Simulation summary

Bi₂P₂Se₃ (space group R3̄m) by GGA-PBEsol -> lattice constant a 3.537 Å, unit-cell edge length c 44.42 Å, mass density 7.421 g/cm3, average nearest-neighbour interatomic distance 2.776 Å
Heusler Co₂MnGa by GGA-PBEsol -> lattice constant a 5.633 Å, mass density 9.013 g/cm3, average nearest-neighbour interatomic distance 2.439 Å, minimum first-shell distance around Mn 2.439 Å, largest Mn–ligand distance in the first coordination shell 2.439 Å [expt.: a = 5.77 Å (L21, 298 K)]
TiNbMo₂ (space group Fm3̄m) by GGA-PBE -> lattice constant a 6.394 Å, mass density 8.452 g/cm3, average nearest-neighbour interatomic distance 2.769 Å
In4Te2SeS (space group I-4m2), +4.5% biaxial strain in the (001) plane by GGA-PBEsol -> lattice constant a 6.240 Å, unit-cell edge length c 11.49 Å, mass density 6.127 g/cm3, average nearest-neighbour interatomic distance 2.798 Å, minimum first-shell distance around Te 2.979 Å, largest Te–ligand distance in the first coordination shell 3.126 Å
Ge₂N₂O (space group Cc), under uniaxial strain of -0.5% in the [010] direction by GGA-PBEsol -> lattice constant a 9.903 Å, lattice constant b 5.404 Å, unit-cell edge length c 5.940 Å, mass density 4.682 g/cm3, average nearest-neighbour interatomic distance 1.813 Å, minimum first-shell distance around Ge 1.793 Å
Dy₃Mn₂B₃C₃ (space group P6₃/m) by GGA-PBE -> lattice constant a 8.274 Å, unit-cell edge length c 4.922 Å
Sn3Ge3Si4 (space group Imm2) by GGA-PBE -> lattice constant a 4.141 Å, lattice constant b 4.179 Å, unit-cell edge length c 29.74 Å, mass density 4.430 g/cm3, average nearest-neighbour interatomic distance 2.510 Å
Ce₃HfO₈ (space group P4/mmm), P = 4.5 GPa by GGA-PBE -> lattice constant a 3.757 Å, unit-cell edge length c 10.70 Å, mass density 7.989 g/cm3, average nearest-neighbour interatomic distance 2.291 Å, minimum first-shell distance around O 2.243 Å, largest O–ligand distance in the first coordination shell 2.753 Å